| Formula | Case | Method | Remark | Density of states at the Fermi level in cation plane 1 [per eV per cation] | Density of states at the Fermi level in cation plane 2 [per eV per cation] | Density of states at the Fermi level in cation plane 3 [per eV per cation] | Density of states at the Fermi level in cation plane 4 [per eV per cation] | Density of states at the Fermi level in cation plane 5 [per eV per cation] | Density of states at the Fermi level in cation plane 6 [per eV per cation] |
|---|---|---|---|---|---|---|---|---|---|
| short-circuited MIM structure (insulator: wurtzite GaN(0001), electrodes: NiAl(110)) | 8 cation planes thick, CsCl-type NiAl strained to fit the film, abrupt single-domain model, planes counted from the interface that the polarization points away from | r2SCAN+rVV10 | not checked against measurements | 0.014 | 0.0015 | 0.00029 | 8.7e-05 | 0.00021 | 0.0010 |
| (111)-oriented polar orthorhombic ZrO2 (space group Pca2_1) between short-circuited nitrogen-terminated WN(0001) electrodes | 6 cation planes thick, NiAs-type WN strained to fit the film, abrupt single-domain model, polarization counted from cubic fluorite, planes counted from the interface that the polarization points away from | r2SCAN+rVV10 | not checked against measurements; an electrode reconstructed | 0.012 | 0.0014 | 7e-05 | 1.4e-05 | 0.00018 | 0.0035 |
| polar o-phase (Pca21) Hf0.5Zr0.5O2 (001) layer between two grounded Ta (001) contacts | 8 cation planes thick, ordered alloy, bcc Ta strained to fit the film, abrupt single-domain model, polarization counted from cubic fluorite, planes counted from the interface that the polarization points away from | r2SCAN+rVV10 | not checked against measurements | 0.16 | 0.010 | 0.00071 | 6.3e-05 | 9.3e-05 | 0.00099 |
| a shorted capacitor of polar (Pca21) ZrO2 (001) between B-ended ZrB2(0001) electrodes | 8 cation planes thick, AlB2-type ZrB2 strained to fit the film, abrupt single-domain model, polarization counted from cubic fluorite, planes counted from the interface that the polarization points away from | r2SCAN+rVV10 | not checked against measurements | 0.041 | 0.0016 | 9.6e-05 | 1e-05 | 1.9e-05 | 0.00021 |
| (001)-oriented polar orthorhombic ZrO2 (space group Pca2_1) between short-circuited tantalum-terminated TaC(111) electrodes | 8 cation planes thick, rock-salt TaC strained to fit the film, abrupt single-domain model, polarization counted from cubic fluorite, planes counted from the interface that the polarization points away from | r2SCAN+rVV10 | not checked against measurements | 0.19 | 0.012 | 0.00087 | 8.4e-05 | 4.6e-05 | 0.00061 |
| tetragonal KNbO3(001) thin film (space group P4mm) with gold (001) top and bottom electrodes shorted together | 17 cation planes thick, ending in NbO2, fcc Au strained to fit the film, abrupt single-domain model, planes counted from the interface that the polarization points away from | r2SCAN+rVV10 | not checked against measurements | 0.051 | 0.0027 | 0.035 | 0.00093 | 0.094 | 0.0019 |
| tetragonal KNbO3(001) thin film (space group P4mm) with aluminum (001) top and bottom electrodes shorted together | 16 cation planes thick, ending in NbO2 below and KO above, fcc Al strained to fit the film, abrupt single-domain model, polarized away from the top interface, planes counted from the interface that the polarization points away from | r2SCAN+rVV10 | not checked against measurements; an electrode reconstructed | 0.017 | 0.021 | 0.00026 | 0.0062 | 0.00021 | 0.020 |
| a shorted capacitor of wurtzite ZnO (0001) between O-ended RuO2(101) electrodes | 8 cation planes thick, rutile RuO2 strained to fit the film, abrupt single-domain model, planes counted from the interface that the polarization points away from | r2SCAN+rVV10 | not checked against measurements | 0.078 | 0.011 | 0.0011 | 0.00022 | 8.9e-05 | 0.00025 |
| MFM capacitor at V = 0 (film: Pca21 Hf0.5Zr0.5O2 (111), both electrodes: Ru (0001)) | 6 cation planes thick, ordered alloy, hcp Ru strained to fit the film, abrupt single-domain model, polarization counted from cubic fluorite, with 1/2 F added for each outermost cation at its top interface, polarized toward the top interface, planes counted from the interface that the polarization points away from | r2SCAN+rVV10 | not checked against measurements | 0.084 | 0.0049 | 0.00023 | 0.00018 | 0.0036 | 0.079 |
| a shorted capacitor of polar (Pca21) Hf0.5Zr0.5O2 (001) between TaN(110) electrodes | 8 cation planes thick, ordered alloy, rock-salt TaN strained to fit the film, abrupt single-domain model, polarization counted from cubic fluorite, planes counted from the interface that the polarization points away from | r2SCAN+rVV10 | not checked against measurements | 0.049 | 0.0024 | 0.00019 | 2.1e-05 | 7.8e-05 | 0.00096 |
| polar o-phase (Pca21) Hf0.5Zr0.5O2 (001) layer between two grounded Ir (001) contacts | 8 cation planes thick, ordered alloy, fcc Ir strained to fit the film, abrupt single-domain model, polarization counted from cubic fluorite, planes counted from the interface that the polarization points away from | r2SCAN+rVV10 | not checked against measurements; the electrode is strained by up to 7.4%; an electrode reconstructed | 0.052 | 0.0024 | 0.00014 | 1.4e-05 | 2.4e-05 | 0.00033 |
| a shorted capacitor of polar (Pca21) Hf0.5Zr0.5O2 (001) between O-ended IrO2(100) electrodes | 8 cation planes thick, ordered alloy, rutile IrO2 strained to fit the film, abrupt single-domain model, polarization counted from cubic fluorite, polarized from bottom to top, with one O moved from the film's outermost layer into the electrode at the bottom interface, one per 79 Å², neutral cell, planes counted from the interface that the polarization points away from | r2SCAN+rVV10 | not checked against measurements; the defect is spread over several sites; the film became distorted at an interface | 0.054 | 0.0020 | 0.00020 | 1.5e-05 | 1.4e-05 | 0.00016 |
| a shorted capacitor of wurtzite AlN (0001) between CoAl(110) electrodes | 8 cation planes thick, CsCl-type CoAl strained to fit the film, abrupt single-domain model, planes counted from the interface that the polarization points away from | r2SCAN+rVV10 | not checked against measurements | 0.0084 | 0.0011 | 0.00011 | 1.5e-05 | 3.6e-05 | 0.00041 |
| wurtzite Al0.67Sc0.33N(0001) capacitor with short-circuited Pt(111) electrodes | 8 cation planes thick, ordered alloy with zigzag chains of the rarer cation, fcc Pt strained to fit the film, abrupt single-domain model, with 1/3 N removed and 1/3 O added for each outermost cation at its top interface, polarized away from the top interface, planes counted from the interface that the polarization points away from | r2SCAN+rVV10 | not checked against measurements | 0.020 | 0.0024 | 0.00032 | 8.2e-05 | 0.00035 | 0.00084 |
| MFM capacitor at V = 0 (film: Pca21 Hf0.5Zr0.5O2 (001), both electrodes: Pd (111)) | 8 cation planes thick, ordered alloy, fcc Pd strained to fit the film, abrupt single-domain model, polarization counted from cubic fluorite, planes counted from the interface that the polarization points away from | r2SCAN+rVV10 | not checked against measurements; the electrode is strained by up to 5.4% | 0.055 | 0.0028 | 0.00022 | 1.6e-05 | 3.5e-05 | 0.00044 |
| ferroelectric orthorhombic (Pca2_1) Hf0.5Zr0.5O2(001) sandwiched between RhAl(110) electrodes under short-circuit conditions | 8 cation planes thick, ordered alloy, CsCl-type RhAl strained to fit the film, abrupt single-domain model, polarization counted from cubic fluorite, polarized from bottom to top, with one O vacancy in the outermost layer at the top interface, one per 79 Å², neutral cell, planes counted from the interface that the polarization points away from | r2SCAN+rVV10 | not checked against measurements | 0.043 | 0.0020 | 0.00017 | 1.6e-05 | 3e-05 | 0.00032 |
| MFM capacitor at V = 0 (film: Pca21 ZrO2 (111), both electrodes: Ru (0001)) | 6 cation planes thick, hcp Ru strained to fit the film, abrupt single-domain model, polarization counted from cubic fluorite, planes counted from the interface that the polarization points away from | r2SCAN+rVV10 | not checked against measurements | 0.088 | 0.0047 | 0.00025 | 0.00032 | 0.0055 | 0.11 |
| capacitor at V = 0 (film: wurtzite AlN (0001), both electrodes: NbN (111) with N termination) | 8 cation planes thick, rock-salt NbN strained to fit the film, abrupt single-domain model, planes counted from the interface that the polarization points away from | r2SCAN+rVV10 | not checked against measurements; an electrode reconstructed | 0.0014 | 0.00024 | 4.6e-05 | 1.1e-05 | 9e-06 | 3e-05 |
| a shorted capacitor of polar (Pca21) ZrO2 (001) between Si-ended CoSi2(001) electrodes | 8 cation planes thick, fluorite-type CoSi2 strained to fit the film, abrupt single-domain model, polarization counted from cubic fluorite, planes counted from the interface that the polarization points away from | r2SCAN+rVV10 | not checked against measurements | 0.046 | 0.0058 | 0.00024 | 1.6e-05 | 2.4e-05 | 0.00028 |
| capacitor at V = 0 (film: wurtzite Al0.67Sc0.33N (0001), both electrodes: NiSi2 (111) with Si termination) | 8 cation planes thick, ordered alloy with zigzag chains of the rarer cation, fluorite-type NiSi2 strained to fit the film, abrupt single-domain model, polarized from bottom to top, with one N moved from the film's outermost layer into the electrode at the bottom interface, one per 83 Å², neutral cell, planes counted from the interface that the polarization points away from | r2SCAN+rVV10 | not checked against measurements; an electrode reconstructed; the defect is spread over several sites | 0.034 | 0.0028 | 0.00032 | 4.5e-05 | 8e-05 | 0.00037 |
| tetragonal PbTiO3(001) thin film (space group P4mm) with platinum (001) top and bottom electrodes shorted together | 17 cation planes thick, ending in PbO, fcc Pt strained to fit the film, single domain, with Ba in place of all the outermost cations at its top interface, polarized away from the top interface, planes counted from the interface that the polarization points away from | r2SCAN+rVV10 | not checked against measurements; an interface reacted | 0.022 | 0.0028 | 0.00029 | 0.00011 | 8.7e-06 | 5.1e-06 |
| a shorted capacitor of tetragonal (P4mm) BaTiO3 (001) between RuO2-ended SrRuO3(001) electrodes | 21 cation planes thick, ending in BaO, cubic perovskite SrRuO3 strained to fit the film, abrupt single-domain model, planes counted from the interface that the polarization points away from | r2SCAN+rVV10 | not checked against measurements | 0.025 | 0.024 | 0.00092 | 0.00094 | 1.8e-05 | 4.7e-05 |
| short-circuited SrNbO3(001)/wurtzite Al0.67Sc0.33N(0001)/SrNbO3(001) capacitor with NbO2-terminated electrodes | 8 cation planes thick, ordered alloy with zigzag chains of the rarer cation, cubic perovskite SrNbO3 strained to fit the film, abrupt single-domain model, polarity named as it started, planes counted from the interface that the polarization points away from | r2SCAN+rVV10 | not checked against measurements; the film didn't stay uniform, so its phase and any polarization are only the starting ones | 0.015 | 0.00091 | 9.6e-05 | 3.6e-05 | 0.00011 | 0.00075 |
| polar o-phase (Pca21) Hf0.5Zr0.5O2 (001) layer between two grounded Ni (001) contacts | 8 cation planes thick, ordered alloy, fcc Ni strained to fit the film, abrupt single-domain model, polarization counted from cubic fluorite, planes counted from the interface that the polarization points away from | r2SCAN+rVV10 | not checked against measurements | 0.037 | 0.0021 | 0.00013 | 1.3e-05 | 2.8e-05 | 0.00037 |